Simulation summary

Ta2Si in I4/mcm, +2.4% uniaxial strain along [110] by DFT (r2SCAN) → near-Fermi-level density of states (DOS, window half-width ≈ 0.2 eV) 0.493 states/eV per atom, strain-induced change in total energy 9.035 meV atom⁻¹, longitudinal stress in uniaxial tension (+) or compression (−) 7.494 GPa
C₂Hf₄InMg in No. 187 by v2-sregTM → near-Fermi-level density of states (DOS, window half-width ≈ 0.2 eV) 0.491 states/eV per atom
PtS₂Te₂Ti in No. 10 by r2SCAN+D3(BJ) → near-Fermi-level density of states (DOS, window half-width ≈ 0.2 eV) 0.246 states/eV per atom
Zr4IrRhCo2 in Amm2 by vdW-DF-cx → near-Fermi-level density of states (DOS, window half-width ≈ 0.2 eV) 0.531 states/eV per atom
P₂W in No. 140 by DFT (r2SCAN) → near-Fermi-level density of states (DOS, window half-width ≈ 0.2 eV) 0.527 states/eV per atom
RuPdP in F-43m by hybrid DFT (HSE06) → near-Fermi-level density of states (DOS, window half-width ≈ 0.2 eV) 0.295 states/eV per atom, Fermi velocity averaged over the Fermi surface 9.447 10⁵ m/s, Hill shear modulus 89.95 GPa, Young's modulus (Voigt–Reuss–Hill average) 240.0 GPa, elastic stiffness coefficient c11 492.3 GPa, elastic stiffness coefficient c12 115.0 GPa
C₃Pb₄Si in No. 187 by DFT (LDA) → near-Fermi-level density of states (DOS, window half-width ≈ 0.2 eV) 0.458 states/eV per atom
Ag₃Cu₄Rh in No. 10, ε_biax = +2.4% in the (001) plane, all other strains zero by DFT (r2SCAN) → near-Fermi-level density of states (DOS, window half-width ≈ 0.2 eV) 0.486 states/eV per atom, strain-induced change in total energy 15.71 meV atom⁻¹, mean in-plane normal stress in the tension-positive convention 6.869 GPa
AsLu₄Te₃ in No. 65, under 1.5 GPa by DFT (PBEsol) → near-Fermi-level density of states (DOS, window half-width ≈ 0.2 eV) 0.383 states/eV per atom
CaNiO₂ in No. 123 by DFT (r2SCAN) → near-Fermi-level density of states (DOS, window half-width ≈ 0.2 eV) 0.480 states/eV per atom, Fermi velocity averaged over the Fermi surface 2.477 10⁵ m/s, spin polarisation of the electronic states near the Fermi level -56.57 %, largest local magnetic moment (spin contribution) 0.550 Bohr magnetons
CoMo₅Ta₂ in No. 47, using the W₂Mo₅Co cell parameters by HISS → near-Fermi-level density of states (DOS, window half-width ≈ 0.2 eV) 0.355 states/eV per atom, spin polarisation of the electronic states near the Fermi level 1.61 %, largest local magnetic moment (spin contribution) 1.866 Bohr magnetons
Cu₂In₂Pd in No. 166 by r2SCAN+D3(BJ) → near-Fermi-level density of states (DOS, window half-width ≈ 0.2 eV) 0.245 states/eV per atom
AgBi₆Co in No. 148, using the CoAgSn₆ cell parameters by hybrid DFT (HSE06) → near-Fermi-level density of states (DOS, window half-width ≈ 0.2 eV) 0.469 states/eV per atom
CS₂ in No. 164 by r2SCAN+D3(BJ) → near-Fermi-level density of states (DOS, window half-width ≈ 0.2 eV) 0.347 states/eV per atom, Fermi velocity averaged over the Fermi surface 7.625 10⁵ m/s, relative energy vs. the Pa3̄ polymorph 1236 meV atom⁻¹
F₄Gd₃S₂ in No. 139, uniaxial [001] strain of +3% by DFT (r2SCAN) (remark: doubtful: the average over energy may be far from the value at the Fermi level itself, and can even change the other way) → near-Fermi-level density of states (DOS, window half-width ≈ 0.2 eV) 1.163 states/eV per atom
PtAgCu2Al6 in P3m1 by r2SCAN+rVV10 → near-Fermi-level density of states (DOS, window half-width ≈ 0.2 eV) 0.265 states/eV per atom
AgCaPb₂ in No. 129 by WC (remark: doubtful) → near-Fermi-level density of states (DOS, window half-width ≈ 0.2 eV) 0.544 states/eV per atom
LaSi₂Zn in No. 11, [100] axis strained by +1.5%, remaining dimensions unchanged by DFT (PBEsol) → near-Fermi-level density of states (DOS, window half-width ≈ 0.2 eV) 0.364 states/eV per atom, strain-induced change in total energy 1.575 meV atom⁻¹, longitudinal stress in uniaxial tension (+) or compression (−) 1.694 GPa
Rh₇Zn in No. 225 by hybrid DFT (HSE06) (remark: doubtful) → near-Fermi-level density of states (DOS, window half-width ≈ 0.2 eV) 0.636 states/eV per atom
AlAuSc in No. 189 by DFT (r2SCAN) → near-Fermi-level density of states (DOS, window half-width ≈ 0.2 eV) 0.306 states/eV per atom
WC-type TeZr, uniaxial [11̄00] strain of -1.5% by AM05 → near-Fermi-level density of states (DOS, window half-width ≈ 0.2 eV) 0.164 states/eV per atom, Fermi velocity averaged over the Fermi surface 2.908 10⁵ m/s
CuPd₂Zr₃ in No. 65 by DFT (r2SCAN) → near-Fermi-level density of states (DOS, window half-width ≈ 0.2 eV) 1.001 states/eV per atom
U2Ta in I4/mmm by DFT (PBEsol) → near-Fermi-level density of states (DOS, window half-width ≈ 0.2 eV) 2.208 states/eV per atom, Fermi velocity averaged over the Fermi surface 2.143 10⁵ m/s
PSSb₂Sc₄ in No. 123, using the Sc₄Sb₂PSe cell parameters by r2SCAN+SOC → near-Fermi-level density of states (DOS, window half-width ≈ 0.2 eV) 0.280 states/eV per atom